formula & symmetry & case & theory & remark & result \\
\hline
ScSbSe3 & R3m & - & rev-vdW-DF2 & - & hole mass (harmonic mean over directions) 0.598 m_e; shear modulus (Hill average) 23.17 GPa; Young's modulus (Hill average) 57.60 GPa; elastic constant C11 87.51 GPa; elastic constant C12 25.84 GPa \\
Ti$_2$IrAl$_8$ & P4/mmm, tetragonal & - & r2SCAN meta-GGA & - & lattice constant a 4.079 Å; lattice constant c 10.55 Å; density 4.768 g/cm³; mean distance to the nearest neighbour 2.655 Å; mean distance from Ti to its 12 nearest neighbours 2.836 Å \\
molybdenum mononitride (MoN) & P3m1, trigonal & $\mathrm{Ru_{Mo}}$, 1 out of 18 & r2SCAN meta-GGA & - & lattice constant a 2.861 Å; lattice constant c 2.854 Å; mean distance from the doped site to its 6 nearest neighbours 2.317 Å; change in volume per atom 0.379 % \\
inverse spinel cobalt orthotitanate & Imma, orthorhombic & $\mathrm{Ti_{Co}}$ (q = 0) (6-fold site), 28 atoms per supercell, pure elements as reference & r2SCAN meta-GGA & not the ground state & defect formation energy -4.45 eV \\